Calculated properties

crystal  symmetry  system  functional  remark  result
Cs5HBr2F2  C2/m  -  r2SCAN  -  F–neighbour distance averaged over the 6 closest atoms 3.126 Å; Br–neighbour distance averaged over the 6 closest atoms 3.543 Å
KHI2  C2/c  -  r²SCAN+D3(BJ)-ATM  -  average electronic part of the relative permittivity 3.081; static refractive index n(0) averaged over directions 1.755
TaAuCu  P-6m2  -  r2SCAN  -  phonon-limited basal-plane resistivity at 300 K 37.69 uOhm cm; c-axis resistivity due to electron-phonon scattering at 300 K 6.992 uOhm cm; total EPC strength λ 0.305; average distance an electron travels between collisions at 300 K 9.452 nm
AgLi2LaP2  P-3m1  -  LDA  -  atomic volume 16.9 A^3/atom
layered LiMoO2  R-3m  P = 4 GPa  HSE12s  -  DOS within ~0.2 eV of EF 0.185 states/eV per atom; average band velocity magnitude at EF 8.256 10⁵ m/s
Rb2Na2HfTe4  C222  constrained to the Cs2Na2HfTe4 lattice  GW (G0W0 from r²SCAN)  -  calculated Eg 3.72 eV
W8Pd  I4/mmm  -  PET-MAD-S 1.6 (machine-learned potential)  -  lowest optical-branch frequency at the BZ center (negative for an imaginary mode) 93.58 cm⁻¹
Sr3Al2O6  I4/mmm  -  mTASK  doubtful  electron effective mass 1.15 mₑ
SrAuZn2Ga  Imm2  -  LDA  -  atomic volume 19.5 A^3/atom
ordered ScSi0.75Ge0.25  Cm  -  PET-OMAD-S (machine-learned potential)  -  K0 100 GPa
RbCu3O2  P-3m1  -  HSE06  -  atomic volume 21.2 A^3/atom
Pb4SnS3Se2  Imm2  under biaxial strain of -3% in the (100) plane  rev-vdW-DF2  -  atomic volume 27.4 A^3/atom